According to transition-state theory on optB88-vdW//r2SCAN+rVV10, HfCl4 adsorbed on a full inhibitor layer of acetylacetone (enol) (bound by Hacac → C5H7O2* + ½ H2; 3.4 per nm²), less one molecule per cell, on bare TiN(100) (1.78 nm² cell) (remark: not checked against measurements; it binds more strongly between the inhibitors; with estimated vibrations) has a log10[k_des,mol (s⁻¹)] at 150 °C of 12.1 and a log10[k_des,mol (s⁻¹)] at 250 °C of 13.0. According to transition-state theory on rev-vdW-DF2//r2SCAN+rVV10, tetrakis(dimethylamido)hafnium adsorbed on a full inhibitor layer of benzenethiol (bound by PhSH + OH* → C6H5S* + H2O; 4.2 per nm²) on a-HfO2 with an OH site density of 6.7 sites/nm² (1.19 nm² periodic slab model) (remark: not checked against measurements; one patch of a glass that a learned potential made; with estimated vibrations) has a log10[k_des,mol (s⁻¹)] at 150 °C of 12.2.